crystal  system  theory  remark  result
the transition state of the gas-phase reaction HfI4 + Si(OH)3(Si(OH)3) → Hf(Si(OH)3)I3 + SiI(OH)3  singlet path; second reactant: a molecular model of an oxygen vacancy, which is an Si-Si bond; surface modeled: silica  ωB97X-D3(BJ)  another of the model's groups binds in the highest saddle, which may lie too low  Hf-I distance (breaking bond) 2.99 Å; Mayer bond index of the breaking Hf···I bond 0.45; breaking Si–Si bond length 3.18 Å; breaking Si···Si Mayer bond order 0.10; length of the forming Hf–Si bond 2.66 Å; Mayer bond order of the forming Hf-Si bond 0.81
activated complex in the gas-phase reaction between HfI4 and cyclic CH2SiH2CH2SiH2 yielding Hf(CH2SiH2CH2SiH2I)I3  singlet path; second reactant: a molecular model of a carbosilane ring of two Si; surface modeled: a low-k organosilicate  ωB97X-D3(BJ)  another of the model's groups binds in the highest saddle, which may lie too low  Hf-I distance (breaking bond) 2.88 Å; Mayer bond index of the breaking Hf···I bond 0.63; Si-C distance (breaking bond) 2.18 Å; Mayer bond index of the breaking Si···C bond 0.57; length of the forming Hf–C bond 2.37 Å; Mayer bond order of the forming Hf-C bond 0.56
abstraction HfI4(g) + SiH3(g) → HfI3(g) + SiH3I(g)  -  ωB97X-D3(BJ)  -  Hf–I interatomic distance for the bond that reacts in the first reactant 2.64 Å; Mayer bond order of the reacting Hf-I bond in the first reactant 1.26; atomic charge of Hf in the first reactant from Hirshfeld population analysis 0.39 e
gaseous HfI2  name: hafnium diiodide  ωB97X-D3(BJ)  -  distance from central Hf to ligand I 2.640 Å; I-Hf-I bond angle 180 °
gaseous HfI2⁻  doublet, anion of: hafnium diiodide  ωB97X-D3(BJ)  -  distance from central Hf to ligand I 2.726 Å; I-Hf-I bond angle 180 °